r2SCAN meta-GGA run on Ag_Ir at the Σ3 (111)[1-10] STGB in CsCl-type IrAl, solute at the Ir site with the most free volume, 1 atom per 0.62 nm² (remark: not checked against measurements) finished: segregation energy from a substitutional site in bulk IrAl (negative if bound) = -0.94 eV